First-principles data

junction with 2 monolayers of bcc Ta(110) between two fcc Cu(111) electrodes, stacking sequence from the bottom, 14:10:14 surface-cell match, coherency strain at most 2.1%, relative azimuthal rotation of close-packed rows between neighbours 9° then 9°, twin relationship between the leads by r2SCAN + Landauer transport (remark: this method missed its lab check on sharp joins of pure metals; an idealized interface) -> specific resistance 1.63 fΩ m², average probability of electron reflection 64.6 %, Landauer–Büttiker conductance per unit area 0.3960 ×10¹⁵ S/m²
fcc Rh(111)/TaN(001)/fcc Rh(111) junction with 4 atomic layers of rock-salt TaN, stacking sequence from the bottom, 15:10:15 surface-cell match, coherency strain at most 2.2%, relative azimuthal rotation of close-packed rows between neighbours 4° then 4°, twin relationship between the leads by PBEsol + Landauer transport (remark: the same calculation in r2SCAN missed its lab check on sharp joins of pure metals; an idealized interface) -> specific resistance 4.40 fΩ m², average probability of electron reflection 90.6 %, Landauer–Büttiker conductance per unit area 0.2057 ×10¹⁵ S/m²
the Σ57 (227)[1-10] symmetric tilt grain boundary in CsCl-type RuAl by LAK + Landauer transport (remark: the same calculation in r2SCAN missed its lab check on pure metals' clean boundaries) -> specific resistance 0.963 fΩ m², average probability of electron reflection 56.0 %, Landauer–Büttiker conductance per unit area 0.5809 ×10¹⁵ S/m²
Σ55 (756)[11-2] symmetric tilt grain boundary in fcc Al by PBEsol + Landauer transport (remark: the same calculation in r2SCAN missed its lab check) -> specific resistance 0.275 fΩ m², average probability of electron reflection 28.8 %, Landauer–Büttiker conductance per unit area 1.047 ×10¹⁵ S/m²
fcc Cu(111) / Ti-terminated Mn5Si3-type Ti5Si3(10-10) junction, bottom-to-top order, 20:3 surface-cell match, maximum strain 1.8%, 3° twist between close-packed rows of successive crystals by r2SCAN + Landauer transport (remark: this method missed its lab check on sharp joins of pure metals; an idealized interface) -> specific resistance 3.15 fΩ m², mean probability of electron backscattering into the lower Cu for incidence from that side 83.0 %, average reflection probability of electrons arriving from the overlying Ti5Si3 35.7 %, Landauer–Büttiker conductance per unit area 0.1886 ×10¹⁵ S/m²
Σ83 (992)[1-10] symmetric tilt grain boundary in bcc Ta by r2SCAN + Landauer transport (remark: this method missed its lab check; may depend on the cell's size) -> specific resistance 0.627 fΩ m², average probability of electron reflection 51.7 %, Landauer–Büttiker conductance per unit area 0.8257 ×10¹⁵ S/m²
the asymmetric 46.4° grain boundary (12 -11 5)/(16 -3 -5) (Σ29) in fcc Ir by r2SCAN + Landauer transport (remark: this method missed its lab check) -> specific resistance 0.602 fΩ m², mean electron reflection probability for incidence from the (12 -11 5) grain 53.9 %, mean electron reflection probability for incidence from the (16 -3 -5) grain 55.6 %, Landauer–Büttiker conductance per unit area 0.9090 ×10¹⁵ S/m²
contact between two silicon-terminated (111) faces of fluorite-phase CoSi2 with 11.4 fluorine atoms per square nanometer in between, aligned leads with parallel close-packed rows, layers given bottom to top by LAK + Landauer transport (remark: the same calculation in r2SCAN missed its lab check on sharp joins of pure metals; an idealized interface; tunneling, so only an order of magnitude; a lower structure may exist) -> specific resistance 263 fΩ m², average probability of electron reflection 99.5 %, Landauer–Büttiker conductance per unit area 0.003784 ×10¹⁵ S/m²